DFT results

With r2SCAN, we obtain for Sn located at the Σ5 (001) twist grain boundary of bcc Mo (most favorable segregation site, 1 solute per 0.99 nm²) a nearest Mo neighbour distance from the Sn solute of 2.75 Å, a Bader partial charge of the Sn impurity atom of -0.18 e and a Voronoi cell volume of the Sn solute of 18.3 Å^3.